Ag2AlBO4 [I-4] by r²SCAN (remark: signs depend on the cell's orientation) → electro-optic coefficient r$_{63}$ 3.17 pm/V, electro-optic coefficient r$_{41}$ 2.12 pm/V, electro-optic coefficient r$_{51}$ -0.37 pm/V, electro-optic coefficient r$_{13}$ 0.08 pm/V
ZrP2S6 [P42/m] by r²SCAN → VBM shift per unit temperature at 300 K excluding lattice expansion 0.26 meV/K, shift of the valence band top due to zero-point vibrations in a fixed cell 74 meV, electron–phonon renormalisation of the valence band maximum at 300 K with fixed lattice parameters 123 meV
monoclinic Li$_{2}$SnSe$_{3}$ [Cc] by r2SCAN+rVV10 and r2SCAN (remark: signs depend on the cell's orientation) → d$_{31}$ -3.9 pC/N, d$_{32}$ -2.8 pC/N, d$_{33}$ 6.0 pC/N, d$_{35}$ 0.7 pC/N
monoclinic BaSn$_{2}$O$_{3}$ [C2/c] by r²SCAN (remark: has imaginary modes; without LO-TO splitting) → highest optical phonon frequency at Γ 636 cm⁻¹
rhombohedral Mg$_{2}$Pt$_{3}$O$_{8}$ [R$\bar{3}$m] by r²SCAN → ion-clamped dielectric constant 5.38, phonon contribution to the static permittivity 4.06, refraction index 2.32, birefringence 0.436, reflectivity below the band gap 0.158, electronic polarizability volume 21.6 Å³ per formula unit
monoclinic Sr$_{2}$(O$_{2}$)F$_{2}$ [C2/m], hole carriers by r2SCAN + spin-orbit coupling → Seebeck coefficient S at T = 300 K and doping concentration 1e+18 cm⁻³ 663 μV/K, Seebeck coefficient S at T = 300 K and doping concentration 1e+19 cm⁻³ 464 μV/K, Seebeck coefficient S at T = 300 K and doping concentration 1e+20 cm⁻³ 266 μV/K, Seebeck coefficient S at T = 300 K and doping concentration 1e+21 cm⁻³ 80 μV/K
monoclinic AgMg(SO$_{4}$)$_{2}$ [P2$_{1}$/c] by r²SCAN → hull distance 0.0 meV/atom, atomisation energy per atom 4.35 eV atom⁻¹, ρ 3.59 g cm⁻³
tetragonal ZrTiSnO$_{6}$ [P4$_{2}$nm] by r²SCAN → ε(0) 39.1
Sr2Bi2O5 [P21/c], at 300 K by r²SCAN → a-axis lattice thermal conductivity of a single 100 nm grain 1.3 W/m·K, lattice thermal conductivity along the b axis within a single 100 nm grain 1.3 W/m·K, lattice thermal conductivity along the c axis within a single 100 nm grain 1.6 W/m·K
rhombohedral Y$_{3}$AlO$_{6}$ [R$\bar{3}$] by r²SCAN → E$_{f}$ -3.70 eV atom⁻¹
trigonal Ba$_{3}$TeSe$_{2}$ [P$\bar{3}$m1], 600 K by r2SCAN+rVV10 → phonon frequency below which 50% of the heat is carried 49 cm⁻¹, phonon frequency below which 90% of the heat is carried 86 cm⁻¹
SrCaMnS3 [Cmcm] by r2SCAN and HSE06 → ion-clamped dielectric constant 4.61, phonon contribution to the static permittivity 5.97, refraction index 2.15, birefringence 0.098, reflectivity below the band gap 0.133, electronic polarizability volume 18.6 Å³ per formula unit